compound & symmetry & system & theory & surface energy [J/m²] \\
\hline
YGa(010) surface & Cmcm, #63 & top layer Y, then Ga & DFT (r2SCAN) & 0.85 \\
KNaThF6(0001) surface & P-3, #147 & top layer K, then 3 F & DFT (r2SCAN) & 0.21 \\
Cu3Si(110) surface & Pm-3m, #221 & top layer half a plane of Cu, then CuSi & DFT (r2SCAN) & 1.51 \\
antiperovskite Ca3BiN(100) surface & - & top layer half a plane of Ca2N, then CaBi & DFT (r2SCAN) & 1.11 \\
La3Pt4(11-20) surface & R-3, #148 & top layer half a plane of Pt, then La & DFT (r2SCAN) & 0.95 \\
anapaite (Ca2Fe(PO4)2·4H2O) & - & (100) surface, top layer O, then H & r2SCAN+U & 0.53 \\
Nb5GaSb2(100) surface & I4/mcm, #140 & top layer Nb, then Sb & DFT (r2SCAN) & 1.76 \\
PtIn(51-1) surface & C2/m, #12 & top layer PtIn2, then Pt & DFT (r2SCAN) & 1.11 \\
La6Bi2Sb3Se & C2/m & (100) surface, ending in La2BiSb over La2SbSe & r2SCAN+rVV10 & 0.65 \\
Ti3AuH3(110) surface & Pm-3n, #223 & top layer half a plane of Au, then TiH & DFT (r2SCAN) & 2.06 \\
CaMg2F6 & C2/m & (010) surface, ending in CaMg2F6 over CaMg2F6 & DFT (r2SCAN) & 0.71 \\
CuAuSn & I4/mmm & (110) surface, ending in half a plane of Cu over AuSn & DFT (r2SCAN) & 0.77 \\
CrPSe3S & C2/m & (11-1) surface, ending in Se over Se, P and Cr & r2SCAN+rVV10 & 0.36 \\
PdNF(110) surface & P-1, #2 & top layer PdNF, then PdNF & r2SCAN+rVV10 & 0.30 \\
IrP3O9(010) surface & P-1, #2 & top layer half a plane of O, then half a plane of Ir, half a plane of O and O & DFT (r2SCAN) & 1.17 \\
alpha-V3S(101) surface & - & top layer half a plane of S, then V & DFT (r2SCAN) & 2.09 \\
Na3AlH6(010) surface & P21/c, #14 & top layer H, then H & DFT (r2SCAN) & 0.52 \\
GdTe2(100) surface & P4/nmm, #129 & top layer half a plane of GdTe2, then GdTe2 & r2SCAN+rVV10 & 0.70 \\
LiDyP4O12(001) surface & C2/c, #15 & top layer half a plane of O, then O, half a plane of O and P & DFT (r2SCAN) & 0.80 \\
CaBi2RhO6(010) surface & P21/c, #14 & top layer half a plane of O, then O, BiO, CaRh, BiO, O, 2 O and O & DFT (r2SCAN) & 0.81 \\
Sr3Ge2N2 & P21/m & (100) surface, ending in Ge over Sr & DFT (r2SCAN) & 0.78 \\
TmPt2Si2(103) surface & I4/mmm, #139 & top layer Pt, then Si & DFT (r2SCAN) & 1.21 \\
SrHgGeSe4(110) surface & Ama2, #40 & top layer 2 Se, then 2 Se and Hg & r2SCAN+rVV10 & 0.40 \\
C10H4O4Pb & P-1 & (101) surface, ending in O over O and C & r2SCAN+rVV10 & 0.22 \\